| Crystal | Symmetry | System | Theory | Remark | Result |
|---|---|---|---|---|---|
| HfTiIr₄Zn₂ intermetallic | No. 123 | Mn at the Ti position, 1 in every 4 substituted | r2SCAN+rVV10 | - | substitutional energy 1.6 eV |
| Hf₃Rh₂CuGaAl₂ | No. 8 | neutral Hf antisite on the Rh site, 27-atom cell, μ_i = μ_i(pure element) | PBEsol | - | formation energy 3.7 eV |
| scandium silver selenide ScAgSe₂ | No. 19 | - | HSE06 | - | computed VBM–CBM gap 1.7 eV |
| 1T-VS2 | P-3m1 | Al substituting for V, 25% Al | LDA | - | DOS within ~0.4 eV of E_F 0.649 states/eV per atom; spin polarization near the Fermi level 31.44 %; total magnetization of the cell 1.346 Bohr magnetons; highest spin moment of any atom 0.581 Bohr magnetons |
| Ca6Zn5Sn | Immm | neutral Zn vacancy (site 2 of 3), 24-atom cell | HSE06 | - | DOS within ~0.4 eV of E_F 0.445 states/eV per atom |
| Y₂Pt₃PdGa₄ intermetallic | No. 115 | neutral Pt vacancy defect (4-fold site), 30-atom supercell | r2SCAN+SOC | - | DOS within ~0.4 eV of E_F 0.518 states/eV per atom |
| Pt5SnSb | P4/mmm | neutral Pt vacancy (10-fold site), 28-atom cell, from the pure elements | r2SCAN | - | formation energy 0.7 eV |
| La2FeCoCGe2 | Cm | - | r2SCAN | doubtful: it includes the strain energy of another functional's geometry | enthalpy of formation -0.5 eV/atom |
| cesium indium bromide CsInBr₃ | No. 148 | (101̄0) surface, 7.0 Å thick layer | HSE06 | - | computed E_g^dir 2.073 eV |
| WMo₈ intermetallic | No. 139 | neutral interstitial O atom, W-rich case, periodic cell with 27 atoms | r2SCAN | - | formation energy 0.2 eV |
| SrCu2B2O6 | I4/mcm | neutral O interstitial, 44-atom cell | PBEsol | not the ground state; doubtful: the moment doesn't fit the electron count, so bands are partly filled on this k-mesh | total magnetization of the cell 6.144 Bohr magnetons; highest spin moment of any atom 0.592 Bohr magnetons |
| RuPt2Ni2Al5 | P4mm | (110) surface, 6.4 Å film | r2SCAN | doubtful | DOS within ~0.2 eV of E_F 0.421 states/eV per atom |
| beta′-Mg₉Si₅ | - | Co at the Mg position (4-fold site), 1 in every 18 substituted | HSE12 | - | DOS within ~0.4 eV of E_F 0.165 states/eV per atom |
| calcium bismuth arsenide Ca₂BiAs | No. 123 | (110) surface, 5.0 Å thick layer | HSE06 | - | computed VBM–CBM gap 0.0 eV |
| magnesium cadmium zinc selenide MgCdZnSe₃ | No. 186 | - | LDA | - | CBM effective mass 0.10 m0 |
| Y₂Pt₂Ga₃ intermetallic | No. 2 | - | r2SCAN | - | DOS within ~0.4 eV of E_F 0.523 states/eV per atom |
| germanium carbide | No. 136 | - | WC | - | hole effective mass (harmonic mean over directions) 0.565 m0 |
| magnesium nickel hydride MgNi₂H₃ | No. 64 | - | PBEsol | - | minimum optical phonon frequency ω_min at the Γ point (imaginary modes negative) 114.7 cm^-1 |
| K₂WO₃S | No. 2 | P at the S position, 1 in every 4 substituted | HSE06 | - | cell parameter a 13.06 Å; lattice parameter b 6.267 Å; cell parameter along the c axis 7.840 Å; average distance from the dopant site to its nearest neighbor 2.346 Å; relative change in mean atomic volume 0.952 % |
| SrLa₅Au₆ intermetallic | No. 12 | Pt at the Au position (next to 6 Au, 6 La and 2 Sr), 1 in every 18 substituted | r2SCAN | - | DOS within ~0.4 eV of E_F 0.760 states/eV per atom |
| TaCo₃ intermetallic | No. 139 | (100) surface, 9.0 Å thick layer | r2SCAN | doubtful | vacuum work function 4.4 eV |
| K₂CdSbH(100) surface | No. 11 | 7.1 Å thick layer | HSE06 | - | slab thickness between the outermost nuclei 5.357 Å; shortest nearest-neighbor distance 1.907 Å |
| Fe₆BSi₂ | No. 157 | neutral Fe vacancy defect (14-fold site), 27-atom supercell | PBEsol | - | DOS within ~0.4 eV of E_F 0.748 states/eV per atom; spin polarization near the Fermi level -36.25 %; total magnetization of the cell 32.59 Bohr magnetons; highest spin moment of any atom 2.170 Bohr magnetons |
| CaAs2 | Pnma | - | PBEsol | - | K_0 51 GPa |